DFT results

DFT-r2SCAN predicts that the H interstitial (H_i) in nickel disilicide [Fm-3m, #225] (a further low-energy defect structure, 1 Ni adjacent to the H atom, which lies 1.57 Å from the closest ideal Ni site) has a partial charge on hydrogen from Bader analysis of -0.30 e and a hydrogen atomic volume V from Bader partitioning of 3.9 Å³. DFT-r2SCAN predicts that H_i defect in amorphous In-Hf-Zn oxide, cation ratio In:Hf:Zn = 3:1:2 (two H–Zn bonds (1.75 Å, 1.88 Å), first O neighbour of H at 2.21 Å, defect in the 0 charge state) (remark: a learned potential made the glass) has a Bader net charge on hydrogen of -0.18 e. DFT-r2SCAN predicts that a single H trapped at an O vacancy in amorphous In–Ge–O with an In:Ge cation ratio of 5:1 (two H–In bonds (2.02 Å, 2.15 Å), first O neighbour of H at 2.48 Å, defect in the 0 charge state) (remark: a learned potential made the glass) has a Bader net charge on hydrogen of -0.51 e. DFT-r2SCAN predicts that the V_Si–H complex in cobalt disilicide [Fm-3m, #225] (H coordinated by 1 Si and 2 Co) has a partial charge on hydrogen from Bader analysis of -0.42 e and a hydrogen atomic volume V from Bader partitioning of 5.2 Å³.